DFT results

1. amorphous InGaZnO4 with a low mass density of 5.24 g cm⁻³, Zn atom (bonded to 4 O; 3.61 Å from the defect) at interstitial H (charge +1; as a hydroxyl; nearest metals Zn at 2.4 Å, In at 2.6 Å, In at 2.9 Å, In at 3.1 Å and Ga at 3.2 Å): HSE06 on r2SCAN geometries (remark: such values missed their lab check; a learned potential made the glass) C_Q(⁶⁷Zn) -12.7 MHz